## hexagonal TaSi2 (P6_222), Fe dissolved, rich limits from the elemental reference phases or the onset of spontaneous vacancy formation, neglecting secondary compound phases
optB86b-vdW on r2SCAN geometries results
remark: not checked against measurements
activation energy for interstitial diffusion at equilibrium under Ta-rich conditions, referenced to the most stable site: 3.55 eV
activation energy for interstitial diffusion at equilibrium under Si-rich conditions, referenced to the most stable site: 3.71 eV